HISS run on In₃AlP₃Bi (space group No. 8) finished: computed VBM–CBM gap = 0.52 eV
r²SCAN run on Ba₄CaSe₅ (space group No. 166) finished: static relative permittivity = 12.4